Computed values

r2SCAN+rVV10 run on BaSnTeS (P4mm, no. 99) finished: E_form = -1.33 eV/atom
DFT (PBE) run on Nb6V7 (R-3m, no. 166) finished: net spin moment = 0.00 μB/atom
PBEsol with the coupling to phonons run on La4AlCl3 (Pm-3m, no. 221) finished: γ = 22.65 mJ/(mol K²)
DFT (r2SCAN) run on ScRh6P4 (P-6m2, no. 187) finished: E_form = -0.94 eV/atom
DFT (PBEsol) run on L12 YIn3 finished: electron-phonon resistivity at 300 K along the direction of highest conductivity = 12.78 μΩ-cm, resistivity anisotropy ρ_max/ρ_min = 1.00, phonon-limited electrical resistivity at 77 K from the Ziman formula = 2.49 μΩ-cm, phonon-limited TCR at 300 K = 0.35 % per K, Drude relaxation time at 300 K = 9.2 fs, PBEsol plasma energy = 6.44 eV
GW (G0W0 from r2SCAN) run on TeSe2 (C2, no. 5), start: r²SCAN finished: calculated band-gap energy = 0.71 eV
DFT (PBEsol) run on GeB5O7F3 (Cc, no. 9) finished: calculated band-gap energy = 5.31 eV
DFT (r2SCAN) run on Ac2OsTe (Fm-3m) finished: volume per atom = 29.6 Å³/atom
hybrid DFT (HSE06) run on lanthanum tantalum oxynitride (LaTaON2) (Cc, no. 9) finished: calculated band-gap energy = 2.20 eV [measured: LaTaON2 (perovskite): optical gap = 2.0 eV (powder, from absorption onset wavelength, diffuse reflectance)]
r2SCAN+rVV10 with independent particles and HSE06's gap run on Bi3O2SCl3 (P4mm, no. 99), gap: HSE06, wavelength: 589, thickness: 500 finished: electronic contribution to the relative permittivity at the independent-particle level = 8.05
DFT (r2SCAN) run on chalcopyrite zinc silicon phosphide, temperature: 300, carriers: electrons, doping: 19 finished: AMSET electron mobility along the second-best axis at 300 K = 716 cm²/(V s), electrical conductivity σ calculated with AMSET for 10¹⁹ cm⁻³ electron doping at 300 K = 324 S/cm, electron deformation potential = 2.5 eV, electronic dielectric constant supplied to AMSET = 9.5
DFT (r2SCAN) run on Pb2(BO3)F (Cm, no. 8) finished: calculated density = 6.81 g/cc, E_hull (compound itself excluded from the hull) = 32 meV atom⁻¹, cohesive energy = 5.06 eV/atom
DFT (r2SCAN) run on CeP2O7 (Pca21, no. 29) finished: calculated density = 3.13 g/cc, E_hull (compound itself excluded from the hull) = -9 meV atom⁻¹, cohesive energy = 5.85 eV/atom
DFT (r2SCAN) run on NaY(PO4)F (C2/m, no. 12) finished: calculated band-gap energy = 6.43 eV
r2SCAN with the coupling to phonons run on Ti4Tc (Cmcm, no. 63) finished: Sommerfeld constant γ from r2SCAN = 19.85 mJ/(mol K²)
hybrid DFT (HSE06) run on Cs2O (P-3m1) finished: calculated band-gap energy = 2.15 eV [measured: Cs2O (R-3m): band gap = 2.0 eV (approximate)]
isotropic Eliashberg theory in r2SCAN run on Sr2Rh2Ir3B4 (F222, no. 22) finished: superconducting Tc within the isotropic approximation to Eliashberg theory = 9.6 K
r2SCAN+rVV10 run on BiSeBr (Pmn21) finished: net spin moment = 0.00 μB/atom
DFT (PBE) run on LiCuMgTe2 (P3m1) finished: net spin moment = 0.00 μB/atom
isotropic Eliashberg theory in PBEsol run on Sc2Tl2C (P-3m1, no. 164) finished: superconducting Tc within the isotropic approximation to Eliashberg theory = 0.0 K
r2SCAN+rVV10 run on vacancy-ordered double perovskite cesium hexabromoplatinate finished: calculated density = 5.26 g/cc, cohesive energy = 3.08 eV/atom
hybrid DFT (HSE06) run on Hf2O2(CO3)F2 (Amm2, no. 38) finished: ε(0) = 7.4
r2SCAN+rVV10 run on TiO(SO4) (P4/n) finished: E_form = -2.24 eV/atom [measured: TiO(SO4) (phase not stated): formation enthalpy = -1637 kJ/mol (298 K)]
DFT (PBEsol) run on Sc2Zr3Sb3 (P63/mcm) finished: net spin moment = 0.00 μB/atom